| crystal | space group | theory | result |
|---|---|---|---|
| SnCs2Ge3O9 | P6_3/m, No. 176 | r2SCAN | Cs root mean square displacement (1D RMSD) at 0 K 0.044 angstrom; Sn root mean square displacement (1D RMSD) at 0 K 0.031 angstrom; Ge root mean square displacement (1D RMSD) at 0 K 0.036 angstrom; O root mean square displacement (1D RMSD) at 0 K 0.063 angstrom |
| ZrSe2S | P2_1/m, No. 11 | r2SCAN+rVV10 | Zr root mean square displacement (1D RMSD) at 0 K 0.036 angstrom; Se root mean square displacement (1D RMSD) at 0 K 0.042 angstrom; S root mean square displacement (1D RMSD) at 0 K 0.054 angstrom |
| InAlB2O6 | R-3, No. 148 | r2SCAN | In root mean square displacement (1D RMSD) at 0 K 0.032 angstrom; Al root mean square displacement (1D RMSD) at 0 K 0.042 angstrom; B root mean square displacement (1D RMSD) at 0 K 0.049 angstrom; O root mean square displacement (1D RMSD) at 0 K 0.051 angstrom |
| K3PS4 (potassium tetrathiophosphate) | Pnma, No. 62 | r2SCAN+rVV10 | K root mean square displacement (1D RMSD) at 0 K 0.068 angstrom; P root mean square displacement (1D RMSD) at 0 K 0.050 angstrom; S root mean square displacement (1D RMSD) at 0 K 0.062 angstrom |
| Y-211 (Y211) | - | r2SCAN | Ba root mean square displacement (1D RMSD) at 0 K 0.037 angstrom; Y root mean square displacement (1D RMSD) at 0 K 0.034 angstrom; Cu root mean square displacement (1D RMSD) at 0 K 0.038 angstrom; O root mean square displacement (1D RMSD) at 0 K 0.058 angstrom |
| ScTaSi2O8 | I-4m2 | r2SCAN | Sc root mean square displacement (1D RMSD) at 0 K 0.038 angstrom; Ta root mean square displacement (1D RMSD) at 0 K 0.025 angstrom; Si root mean square displacement (1D RMSD) at 0 K 0.038 angstrom; O root mean square displacement (1D RMSD) at 0 K 0.053 angstrom |
| C15 TiCo2 | Fd-3m | r2SCAN | Ti root mean square displacement (1D RMSD) at 0 K 0.048 angstrom; Co root mean square displacement (1D RMSD) at 0 K 0.040 angstrom |
| GaHf3C | Cmcm, No. 63 | r2SCAN | Hf root mean square displacement (1D RMSD) at 0 K 0.029 angstrom; Ga root mean square displacement (1D RMSD) at 0 K 0.040 angstrom; C root mean square displacement (1D RMSD) at 0 K 0.052 angstrom |
| InAl11O17 | P63/mmc | r2SCAN | In root mean square displacement (1D RMSD) at 0 K 0.058 angstrom; Al root mean square displacement (1D RMSD) at 0 K 0.042 angstrom; O root mean square displacement (1D RMSD) at 0 K 0.051 angstrom |
| beta-copper tetraborate | - | r2SCAN | Cu root mean square displacement (1D RMSD) at 0 K 0.038 angstrom; B root mean square displacement (1D RMSD) at 0 K 0.048 angstrom; O root mean square displacement (1D RMSD) at 0 K 0.047 angstrom |
| Li4RhSbO6 | C2 | r2SCAN | Li root mean square displacement (1D RMSD) at 0 K 0.093 angstrom; Rh root mean square displacement (1D RMSD) at 0 K 0.030 angstrom; Sb root mean square displacement (1D RMSD) at 0 K 0.029 angstrom; O root mean square displacement (1D RMSD) at 0 K 0.053 angstrom |
| RhMgCuF6 | P4_2nm, No. 102 | r2SCAN | Cu root mean square displacement (1D RMSD) at 0 K 0.048 angstrom; Mg root mean square displacement (1D RMSD) at 0 K 0.052 angstrom; Rh root mean square displacement (1D RMSD) at 0 K 0.034 angstrom; F root mean square displacement (1D RMSD) at 0 K 0.064 angstrom |